Calculated properties

* monoclinic Ga2O3, Cd-on-Ga substitution (Cd_Ga), octahedral Ga site, -1 charge state: r2SCAN meta-GGA distance between Cd and its nearest O neighbour 2.15 Å, bond-stretching force constant k between Cd and its nearest O neighbor 7.7 eV/Å², Cd–O distance (2nd to 3rd nearest O atoms) 2.19 Å, radial force constant kr between Cd and each of the 2nd to 3rd closest neighbouring O atoms 6.3 eV/Å², d(Cd–O) for the 4th nearest O atom 2.27 Å, k_stretch(Cd–O) for the 4th nearest O 4.4 eV/Å²